BiTiWO6 in #5 | r2SCAN+U | effective density of valence states at 300 K 2e+20 per cm³ | distance to the next valence band of its spin 0.27 eV | distance to the valence top of the other spin 1.16 eV
SrSnS3 in #148 | r2SCAN+rVV10 | energy of formation -1.24 eV per atom
ZrTa2Ir9 in #123 | r²SCAN | interband ε2 (0.5 eV) 25 | interband ε2 (0.75 eV) 22 | interband ε2 (1 eV) 25 | interband ε2 (1.25 eV) 41 | interband ε2 (1.5 eV) 25 | interband ε2 (2 eV) 21
AgAu6Ga2 in #38 | r²SCAN | energy of formation -0.04 eV per atom